With MS1, we obtain for a neutral In vacancy (next to 6 In and 8 Pd) in HfPd5In4 (P4/mmm) (40-atom cell) a DOS within ~0.4 eV of EF of 0.412 states/eV per atom.